Calculations on a two-dimensional crystal of MoWS$_2$O$_2$ with DFT-PBEsol yield an energy of mixing from WMoO4 and WMoS4 as such sheets of 53.29 meV/atom.